compound, space group, method, volume [Å^3/atom]
RuIr2NbO8, Cmm2, GGA-PBEsol, 10.9